When Ti2SbN in P6_3/mmc is calculated with DFT (r2SCAN), the formation energy from the elements is -1.15 eV/atom.

When PbBrF in Pnma is calculated with r2SCAN with spin-orbit coupling, the r2SCAN spin splitting at the valence band maximum is 0.000 meV, the Rashba spin-orbit coupling strength at the top of the valence band in r2SCAN is 0.00 eV Å, the CBM spin splitting (r2SCAN) is 0.000 meV, the r2SCAN Rashba coefficient α_R at the CBM is 0.00 eV Å and the valence-band-edge valley splitting calculated with r²SCAN is 0.000 meV.

We ran DFT (r2SCAN) on ZrPSe in Immm and found that its rigidity modulus is 53 GPa and its Young's modulus (Y) is 131 GPa.

When FeNiPd in Imm2 is calculated with DFT (r2SCAN), the V/N is 12.7 Å³ per atom.

We ran DFT (PBE) on CsK2Au3Bi2 in R-3m and found that its computed direct band gap is 1.03 eV.

In the lab, BaThF6 (phase not stated) shows a density of 6.7 g/cm³. We ran DFT (r2SCAN) on BaThF6 in Cm and found that its density is 6.72 g cm⁻³ and its cohesive energy (E_coh) is 6.03 eV/atom.

When TiPtSi in Pnma is calculated with DFT (r2SCAN), the density is 10.17 g cm⁻³, the E_hull (compound itself excluded from the hull) is -128 meV per atom, the cohesive energy (E_coh) is 6.08 eV/atom and the D(E_F) is 0.14 per eV per atom.

We ran DFT (r2SCAN) on Li3TaO4 in P2/c and found that its formation energy from the elements is -2.72 eV/atom.

Experiment gives Cs3BAs2 (monoclinic) a density of 3.929 g/cm³ (single crystal, X-ray density). We ran DFT (PBE) on Cs3BAs2 in C2/c and found that its density is 3.80 g cm⁻³, its E_hull (compound itself excluded from the hull) is -39 meV per atom and its cohesive energy (E_coh) is 2.76 eV/atom.

We ran DFT (r2SCAN) on Rb2MgMnH6 in P-3m1 and found that its formation energy from the elements is -0.26 eV/atom.

We ran DFT (r2SCAN) on Bi2O2S in Pnnm and found that its magnetic moment per atom is 0.00 μB/atom.

When LiBa4AsSe3 in P3m1 is calculated with DFT (r2SCAN), the magnetic moment per atom is 0.00 μB/atom.

When EuGeO4H2 in I-42d is calculated with DFT (r2SCAN), the density is 5.38 g cm⁻³, the E_hull (compound itself excluded from the hull) is 27 meV per atom, the cohesive energy (E_coh) is 4.69 eV/atom and the D(E_F) is 0.12 per eV per atom.

When Th3Pd3As4 in I-43d is calculated with r2SCAN+rVV10, the formation energy from the elements is -1.24 eV/atom.

When Ca2NBr in R-3m is calculated with DFT (r2SCAN), the V/N is 20.4 Å³ per atom.

When Co2HfSi in Fm-3m is calculated with DFT (PBE), the density is 10.18 g cm⁻³, the E_hull (compound itself excluded from the hull) is 155 meV per atom, the cohesive energy (E_coh) is 5.80 eV/atom and the D(E_F) is 0.21 per eV per atom.

When Cu2MgSiS4 (Pmn21) is measured, the band gap is 3.2 eV (orthorhombic). When Cu2MgSiS4 in Pmn2_1 is calculated with r2SCANh, the computed E_gap is 2.97 eV.

We ran hybrid DFT (HSE06) on ordered BSe0.25S0.75 in R3m and found that its computed direct band gap is 3.84 eV.

When TaMn2B4 in Immm is calculated with DFT (r2SCAN), the V/N is 8.8 Å³ per atom.

We ran r2SCAN+rVV10 on RbAg2PS4 in I-42m and found that its magnetic moment per atom is 0.00 μB/atom.

When Cs2RbScAs2O6 in P-3m1 is calculated with DFT (r2SCAN), the magnetic moment per atom is 0.00 μB/atom.

We ran DFT (r2SCAN) on BaSeO3 in P21/m and found that its magnetic moment per atom is 0.00 μB/atom.

When EuPt2Si2 in P4/nmm is calculated with DFT (r2SCAN), the rigidity modulus is 39 GPa and the Young's modulus (Y) is 106 GPa.

When BaOs2O6 in Amm2 (element: Os) is calculated with PBEsol+U+V, the average U value from linear response theory is 4.84 eV, the metal–ligand Hubbard ⟨V⟩ (LR) is 1.38 eV and the d-projected weight at the valence-band maximum (VBM) within PBEsol+U+V is 31 %.